When Rh thermal ALD process CpRh(CO)2/HCOOH on Rh(100) (doses: 10 Pa for 2 s then 100 Pa for 10 s, with 5 s purges) is calculated with a mean-field microkinetic model on optB88-vdW//rev-vdW-DF2 (worse than guessing on published processes) (remark: this model missed its lab check; the precursor already loosens a ligand as it lands; the model has no sink for the precursor's carbon, so any that stays limits growth; saturation is unsure, as dense layers rebuild the surface; self-limited growth, with solid C favoured; the cycles swing, perhaps falsely, and their mean is taken), the net Rh atom uptake per ALD cycle at 400 °C is 0.29 atoms/nm².